Calculated properties

Within HSE06-D3(BJ)//r²SCAN+rVV10, the reaction O-Si(nPr)(OMe)2* + H → O-Si(OMe)2* + C3H8 (ligand's removal by a hydrogen atom; following O-H* + Si(nPr)(OMe)3 → O-Si(nPr)(OMe)2* + MeOH; the grafted Si is bonded to one O of the surface) on alpha-cristobalite SiO2 (101) surface, single silanol coverage 4.9 /nm² (surface supercell of 1.63 nm²) (remark: not checked against measurements) is found to have an activation energy from the adsorbed state of 1.31 eV, an apparent activation energy (TS relative to the separated reactants) of 1.30 eV, an energy barrier of the reverse surface reaction, from adsorbed products of 1.93 eV and an energetic span δE, max(Ej − Ei) with state j after state i, desorption included of 1.31 eV.
Within RPBE//r²SCAN+rVV10, the reaction SiH4(g) + Cl* → SiH3* + HCl(g) (exchange with a surface group; the two bonds swap partners) at a surface Si atom on Cl/Si(001)-(2×1) (surface supercell of 2.36 nm²) (remark: not checked against measurements; other bonds change too) is found to have an activation energy from the adsorbed state of 2.51 eV, an apparent activation energy (TS relative to the separated reactants) of 2.63 eV and an energy barrier of the reverse surface reaction, from adsorbed products of 1.06 eV.
The reaction OH* + aniline → NHPh* + H2O on Si0.5Ge0.5(100), with OH on each dimer's Si and H on its Ge, on alternate sides of the row (supercell area of 1.22 nm²) was studied in HSE06-D3(BJ)//r²SCAN+rVV10 (remark: r2SCAN+rVV10 missed its lab check on barriers; one random arrangement of the alloy), where its activation barrier from the adsorbed state equals 1.54 eV and its apparent barrier (transition state vs. separated reactants) equals 0.71 eV.
Within HSE06-D3(BJ)//r²SCAN+rVV10, the reaction N-H* + SiMe3(NHSiMe3) → N-SiMe3* + SiMe3(NH2) (SiMe3(NHSiMe3) = hexamethyldisilazane) on amorphous Si3N4 with 4.3 NH2 and 4.3 NH per nm² (1.16 nm² cell) (remark: r2SCAN+rVV10 missed its lab check on barriers; its edge-sharing tetrahedra may be unusually reactive; one patch of a glass that a learned potential made; the slab has a lower form) is found to have an activation barrier from the adsorbed state of 1.73 eV and an apparent barrier (transition state vs. separated reactants) of 0.76 eV.